Computed values

InAlS2 in Pnma by mTASK → theoretical Eg 2.11 eV
Sn2Ge6S4Te3Se in Cm by PBEsol → average volume per atom 23.2 Å³/atom
HfMn4Ga in F-43m by PBEsol+DMFT → largest local d moment surviving at long times in the paramagnet 0.914 μB, maximum equal-time d-shell moment 2.220 μB
Hf4C3N, (110) film, approx. thickness: 11 Å, orientation: {100} (parent cubic basis), substitution: Si for outermost C by HSEsol → theoretical Eg 0.00 eV
titanium tin platinum sulfide (TiSnPtS6) in #146 by rVV10 → ΔEf -0.74 eV/atom
CoNi2AgAl4 in P4/mmm, neutral Ni vacancy, 32-atom cell, from the pure elements by PBEsol → energy of formation 1.32 eV
Sc2Co3Ga in R-3m by PBEsol+SOC → DOS within ~0.4 eV of EF 1.253 states/eV per atom
WMoS2Te2 in #6, sheet, 1L by r2SCAN+rVV10 (remark: doubtful) → ionisation energy 5.98 eV
intermetallic CuIn2 in #142, neutral V_Cu, 24-site supercell, μ_In at the In-rich limit by PBEsol → energy of formation 0.29 eV
SrZn2AlSi in C2 by vdW-DF-cx → DOS within ~0.4 eV of EF 0.233 states/eV per atom
intermetallic CoPt2Rh12 in #87 by PET-OMat-S (machine-learned potential) → G_Hill 131.5 GPa, Hill Young's modulus EH 332.2 GPa, stiffness matrix element C11 386.6 GPa, stiffness matrix element C12 147.2 GPa, stiffness matrix element C13 168.3 GPa, stiffness matrix element C33 365.9 GPa
cobalt nickel palladium silicide (Co2Ni2PdSi10) in #44 by r2SCAN → density ρ 5.211 g/cm3, mean NN distance 2.303 Å, unit cell dimension a 3.810 Å, b lattice parameter 5.454 Å, length of lattice vector c 19.09 Å, avg. distance from Ni to its 8 NNs 2.334 Å